Calculated properties

silicon carbide (P6₃mc, #186), phosphorus occupying the silicon site at a triple Shockley fault with (5,3) stacking on the (0001) plane, 4H structure, Zhdanov symbol written toward the silicon face, +1 charge state, energy zero at its cubic site in the bulk on the lower-energy side of the polar stacking fault by PBEsol on rescaled r2SCAN geometries (VASP) (remark: not checked against measurements; uncertain by about 0.01 eV from the potential step across the fault) => E_site (cubic stacking, 0.9 Å from the fault midplane toward the anion face) 0.162 eV, E_site at d = 1.6 Å from the fault center (cation-face side, hexagonal layer) 0.235 eV, E_site (cubic stacking, 3.5 Å from the fault midplane toward the anion face) 0.096 eV
amorphous In-Ga-Zn oxide (In:Ga:Zn = 2:1:2), O atom (bonded to 1 In, 1 Ga and 2 Zn; to 1 In, 1 Ga and 1 Zn without the defect; 3.69 Å from the defect) at interstitial H (charge -1; as a hydroxyl; nearest metals Ga at 2.3 Å, In at 2.4 Å, In at 2.6 Å, Zn at 2.7 Å and In at 2.9 Å) by LAK on r2SCAN geometries (remark: such values missed their lab check; a learned potential made the glass; metals trap two of the electrons, and in HSE06 such forms are almost never as stable as charge +1) => ¹⁷O NMR quadrupolar coupling parameter C_Q 2.28 MHz
the gas-phase reaction BCl2(StBu) → BCl2(SH) + Me2C=CH2 by transition-state theory on r2SCAN-D4//PBE0-D3(BJ) (remark: not checked against measurements) => log10 of the high-pressure-limit rate constant in s⁻¹ at 200 °C -6.0, log10 of the high-pressure-limit rate constant in s⁻¹ at 300 °C -2.4, log10 of the high-pressure-limit rate constant in s⁻¹ at 400 °C 0.1
α-cristobalite SiO2(101) with 4.9 single silanols per nm², reaction Mg-O-H* + Hf(NMe2)4 → Mg-O-Hf(NMe2)3* + HNMe2 (next cycle's ligand exchange; following O-H* + MgCp2 → O-Mg(C5H5)* + CpH and then O-Mg(C5H5)* + H2O → O-Mg(OH)* + CpH; the grafted Mg is bonded to two O and one OH of the surface), 1.63 nm² cell by ωB97M-V//r2SCAN+rVV10 (remark: not checked against measurements; other bonds change too; the reference surface relaxed to a lower form) => reactant adsorption energy (negative if bound) -1.92 eV